Simulation summary

According to r²SCAN, a (100)-oriented surface of CaAg2Zn2 (space group I4/mmm) (4.2 Å thick layer) has a mean nearest-neighbour distance of 2.681 Å, a geometric slab thickness excluding atomic radii of 2.440 Å and a shortest interatomic contact of 2.512 Å.